Calculated properties

Q: What does PBEsol on rescaled r2SCAN geometries give for a freestanding 1.05-nm-thick (100)-oriented thin film of cubic AlOs [Pm-3m] (7 atomic layers, both faces Al-terminated) (remark: not checked against measurements)?
A: The per-atom excess energy E_exc vs. bulk (0 K, extra atoms vs. Al metal) is 0.178 eV per atom and the surface energy per nominal area at 0 K (excess atoms referenced to Al metal) is 1.11 J/m².

Task: estimate the RPBE on rescaled PBEsol geometries result for a free-standing 1.1 nm thick (110) film of Co [Fm-3m] (9 atomic layers) (remark: not checked against measurements).
Answer: E − E_bulk per atom at 0 K 0.268 eV per atom and (E − E_bulk)/A at 0 K (A the nominal surface area) 2.17 J/m²

Task: estimate the r2SCAN result for a freestanding 1.11-nm-thick (10-11)-oriented thin film of hexagonal Ti [P6_3/mmc] (10 atomic layers, both faces Ti-terminated and cut 0.37 Å above the next layer) (remark: not checked against measurements; magnetic here, unlike the bulk, perhaps spuriously).
Answer: E − E_bulk per atom at 0 K 0.381 eV per atom and (E − E_bulk)/A at 0 K (A the nominal surface area) 1.97 J/m²

Task: estimate the r2SCAN result for a freestanding 0.8-nm-thick (11-20)-oriented thin film of trigonal Al3Ni2 [P-3m1] (4 atomic layers) (remark: not checked against measurements).
Answer: E − E_bulk per atom at 0 K 0.393 eV per atom and (E − E_bulk)/A at 0 K (A the nominal surface area) 1.87 J/m²

Q: What does RPBE on rescaled r2SCAN geometries give for a free-standing 0.55 nm thick (001) film of HfSi2 [Cmcm] (3 atomic layers) (remark: not checked against measurements)?
A: The E − E_bulk per atom at 0 K is 0.560 eV per atom and the (E − E_bulk)/A at 0 K (A the nominal surface area) is 1.48 J/m².

Q: What does PBEsol on rescaled r2SCAN geometries give for a freestanding 2-nm-thick (101)-oriented thin film of tetragonal ZrAl3 [I4/mmm] (D023 structure, 41 atomic layers, both faces Al-terminated and cut 0.49 Å above the next Al layer) (remark: not checked against measurements)?
A: The per-atom excess energy E_exc vs. bulk (0 K, extra atoms vs. Al metal) is 0.208 eV per atom and the surface energy per nominal area at 0 K (excess atoms referenced to Al metal) is 1.95 J/m².

Q: What does r2SCAN give for an unsupported nanowire of diameter 2.41 nm with its axis along [111], made of cubic Al [Fm-3m] (199 atoms per repeat) (remark: not checked against measurements)?
A: The E − E_bulk per atom at 0 K is 0.186 eV per atom and the (E − E_bulk)/A at 0 K (A the nominal surface area) is 1.14 J/m².

Task: estimate the PBEsol on rescaled r2SCAN geometries result for a free-standing 0.48 nm diameter [10-10] nanowire of Re [P63/mmc] (6 atoms per repeat) (remark: not checked against measurements).
Answer: E − E_bulk per atom at 0 K 2.819 eV per atom and (E − E_bulk)/A at 0 K (A the nominal surface area) 3.75 J/m²

Task: estimate the PBEsol on rescaled r2SCAN geometries result for an unsupported nanowire of diameter 0.49 nm with its axis along [2-1-10], made of trigonal Al3Pd2 [P-3m1] (5 atoms per repeat, as Al3Pd2) (remark: not checked against measurements; partly reconstructed from the ideal cut).
Answer: E − E_bulk per atom at 0 K 1.434 eV per atom and (E − E_bulk)/A at 0 K (A the nominal surface area) 1.78 J/m²

Task: estimate the r2SCAN result for a free-standing 1.58 nm diameter [110] nanowire of TiN [Fm-3m] (62 atoms per repeat, as Ti31N31) (remark: not checked against measurements; magnetic here, unlike the bulk, perhaps spuriously).
Answer: E − E_bulk per atom at 0 K 0.408 eV per atom and (E − E_bulk)/A at 0 K (A the nominal surface area) 2.72 J/m²

Q: What does RPBE on rescaled r2SCAN geometries give for a free-standing 1.19 nm thick (001) film of Mo2N [I41/amd] (18 atomic layers) (remark: not checked against measurements)?
A: The E − E_bulk per atom at 0 K is 0.182 eV per atom and the (E − E_bulk)/A at 0 K (A the nominal surface area) is 1.43 J/m².

Task: estimate the r2SCAN result for an unsupported nanowire of diameter 0.62 nm with its axis along [110], made of cubic ScAl2 [Fd-3m] (9 atoms per repeat, as Al6Sc3) (remark: not checked against measurements; magnetic here, unlike the bulk, perhaps spuriously).
Answer: E − E_bulk per atom at 0 K 1.216 eV per atom and (E − E_bulk)/A at 0 K (A the nominal surface area) 1.68 J/m²

Task: estimate the RPBE on rescaled r2SCAN geometries result for a free-standing 0.6 nm diameter [110] nanowire of HfN [Fm-3m] (8 atoms per repeat, as Hf4N4) (remark: not checked against measurements).
Answer: E − E_bulk per atom at 0 K 1.036 eV per atom and (E − E_bulk)/A at 0 K (A the nominal surface area) 2.15 J/m²

Q: What does PBEsol on rescaled r2SCAN geometries give for a freestanding 1.88-nm-thick (112)-oriented thin film of tetragonal HfAl3 [I4/mmm] (D022 structure, 8 atomic layers) (remark: not checked against measurements)?
A: The E − E_bulk per atom at 0 K is 0.192 eV per atom and the (E − E_bulk)/A at 0 K (A the nominal surface area) is 1.70 J/m².

Q: What does RPBE on rescaled r2SCAN geometries give for an unsupported nanowire of diameter 0.48 nm with its axis along [001], made of tetragonal W2N [I4_1/amd] (12 atoms per repeat, as W8N4) (remark: not checked against measurements)?
A: The E − E_bulk per atom at 0 K is 1.480 eV per atom and the (E − E_bulk)/A at 0 K (A the nominal surface area) is 2.34 J/m².

Q: What does PBEsol on rescaled r2SCAN geometries give for an unsupported nanowire of diameter 0.76 nm with its axis along [001], made of orthorhombic Ni2Si [Pnma] (30 atoms per repeat, as Ni20Si10) (remark: not checked against measurements)?
A: The E − E_bulk per atom at 0 K is 0.840 eV per atom and the (E − E_bulk)/A at 0 K (A the nominal surface area) is 2.41 J/m².